Computed values

## InGa$_2$AlSe$_4$ (space group P3m1, trigonal), +1% biaxial strain in the (0001) plane
HSE06@PBE results
calculated band gap: 1.33 eV